Calculated properties

Calculations on tetragonal thallium monosulfide (space group I4/mcm, tetragonal) with r2SCAN+rVV10 yield a bulk modulus of 34 GPa. Measurements on it find a bulk modulus of 29 GPa (TlSe type (TlS I), polycrystal, 298 K, high-pressure X-ray diffraction).
With r²SCAN, we obtain for LuSnGe (lutetium tin germanide) (space group Cmcm, orthorhombic) a bulk modulus of 75 GPa.
With r²SCAN, we obtain for V2CH (space group Pbcn, orthorhombic) a bulk modulus of 270 GPa.
With r²SCAN, we obtain for CdBeTe2 (space group Pna21) a bulk modulus of 49 GPa.